{"formula": "SmPdSn", "sg": "Pnma", "xc": "r²SCAN", "width of the hyperbolic range of photon energy [eV]": 0.00, "chroma C*": 4, "lightness L*": 71, "redness a*": 2, "yellowness b*": 3, "least plasma energy over polarisations [eV]": 3.19}